Simulation summary

Crystal; Symmetry; System; Theory; Remark; Result
Cu3 Pd3 Sn2; Pmm2; neutral antisite Pd on the Cu sublattice (site 1 of 2), 32 atoms per supercell; r2SCAN+SOC; -; density of states within about 0.4 eV of the Fermi energy 0.348 states/eV per atom
Mo4 Ta3 Ti1; P4/mmm; Zr atom occupying a Ta lattice site (site 2 of 3), sublattice concentration 1/12; PET-OMat-S (machine-learned potential); -; ΔE_sub 0.61 eV
(1 1 0) Co1 Hf1 Ru1 Zr1 surface; F4̄3m; thickness t = 6.7 Å; r2SCAN meta-GGA; -; magnetic moment per atom 0.19 Bohr magnetons per atom
Cs2PbZn2S4; C2/m; Cl substituting for S (3-fold site), 1 in 12; WC; -; "calculated largest energy gap near the Fermi level 1.141 eV; calculated energy gap between occupied and unoccupied states 0.000 eV"
Ge2 La1 Mg1 Pd2; -; (101̄0) surface slab, approximately 8 Å thick, indexed in the ordered unit cell, with Ag on the outermost Pd sites; r2SCAN meta-GGA; -; work function Φ 4.36 eV
(0 1 0) double perovskite Ca₂CrSbO₆ surface; -; thickness t = 8.3 Å; r2SCAN meta-GGA; -; "average nearest-neighbor distance 1.933 Å; separation of the film's two opposite outermost atomic planes 7.575 Å; minimum nearest-neighbour distance 1.668 Å"
wurtzite-stannite Cu2HgGeS4; Pmn21; Si substituting for Ge, 1 in 4; DFT-LDA; doubtful: it includes the strain energy of another functional's geometry; ΔE_sub -0.90 eV
Mg2 Mo3 O8; P6₃mc; Sc atom occupying a Mo lattice site, sublattice concentration 1/6; vdW-DF2; doubtful: it includes the strain energy of another functional's geometry; ΔE_sub -3.49 eV
Ge8 Si1 Sn5; Cm; Bi atom occupying a Sn lattice site (site 2 of 5), sublattice concentration 1/15; vdW-DF3-opt2; -; calculated energy gap between occupied and unoccupied states 0.000 eV
(1 1 0) Cu1 Nb5 surface; P4/mmm; thickness t = 4.7 Å; HSE06 hybrid DFT; doubtful: it includes the strain energy of another functional's geometry; γ_surf 2.28 J/m²
ordered LaTe₀.₂₅Se₀.₅S₁.₂₅; P1; -; PET-OMAD-S (machine-learned potential); -; "transverse wave speed c_T in a polycrystalline solid 1.683 km/s; elastic-constant Debye temperature T_D 193.7 K"
(1 1 0) Nb1 Pd2 surface; I4/mmm; thickness t = 7.1 Å; HSEsol; -; calculated E_g 0.00 eV